First-principles data

* SrAlSiH (P3m1): HSE06 calculated smallest direct gap 1.73 eV